We ran BEEF-vdW on MnNi5Ga4 [P4/mmm] and found that its magnetic moment is 0.4 μB per atom.

When Ruddlesden–Popper Li2SrNb2O7 [I4/mmm] ((001) biaxial strain, ε = -1%) is calculated with HSE, the computed band gap is 3.0 eV.